First-principles data

Q: What does r2SCAN give for a Zn atom (bonded to 4 O; 3.15 Å from the defect) at an O vacancy holding two H (charge 0; as two H on metals; the missing O was bonded to 3 In and 1 Zn; nearest metals In at 1.8 Å, Zn at 2.0 Å, In at 2.2 Å, In at 2.6 Å and Ga at 3.5 Å) in amorphous InGaZnO₄ (a-InGaZnO₄) (remark: such values missed their lab check; a learned potential made the glass; includes a lasting rearrangement of the glass; the sign means little, as η is near 1)?
A: The C_Q(⁶⁷Zn) is -15.3 MHz and the electric field gradient asymmetry parameter is 0.99.